Computed values

Formula, Symmetry, System, Method, Remark, Surface energy [J/m²]
Cd2Hg3SeTe4, Imm2, "(100) surface, 9.1 Å film", PBE+D3(BJ), doubtful: it includes the strain energy of another functional's geometry, 0.3
fcc Ir, Fm-3m, "(110) surface, 4.1 Å film", SevenNet-0 (machine-learned potential), -, 2.6